antiperovskite Sc3InN in Pm-3m, W substituting for In, 1 in 8 / DFT (PBEsol) / ΔE_sub 3.51 eV